Simulation summary

Formula & Theory & Remark & Thermochemical threshold energy at 0 K [eV] \\
\hline
process OsOCl3(g) + e⁻ → OsOCl2(g) + Cl⁺(g) + 2e⁻ & B2GP-PLYP-D3(BJ)//ωB97X-D3(BJ) & not checked against measurements & 15.42 \\
gas-phase dissociative electron attachment e⁻ + HfCpF → HfF⁻ + Cp & B2GP-PLYP-D3(BJ)//ωB97X-D3(BJ) & not checked against measurements & 4.36 \\
the gas-phase ion-pair formation e⁻ + GaCl2(OH2) → GaCl2⁻ + H2O⁺ + e⁻ & PBE0-D3(BJ)//ωB97X-D3(BJ) & not checked against measurements & 10.00 \\
gas-phase dissociative ionization e⁻ + AlH(NEtMe) → AlH + NEtMe⁺ (rearranged) + 2 e⁻ & B2GP-PLYP-D3(BJ)//ωB97X-D3(BJ) & not checked against measurements & 7.68 \\
SiH3⁻ + I dissociation channel of electron attachment to an isolated SiH3I molecule & ωB97M-V//ωB97X-D3(BJ) & not checked against measurements & 1.66 \\
gas-phase ion-pair formation e⁻ + SiF2(OiPr) → SiF2⁻ + OiPr⁺ (rearranged) + e⁻ & CCSD(T)//ωB97X-D3(BJ) & not checked against measurements & 8.38 \\
gas-phase dissociative electron attachment e⁻ + Al(tBu) → Al + tBu⁻ & B2GP-PLYP-D3(BJ)//ωB97X-D3(BJ) & not checked against measurements & 2.58 \\
gas-phase dissociative electron attachment e⁻ + BCl2(NHMe) → BCl2 + NHMe⁻ & B2GP-PLYP-D3(BJ)//ωB97X-D3(BJ) & not checked against measurements & 5.21 \\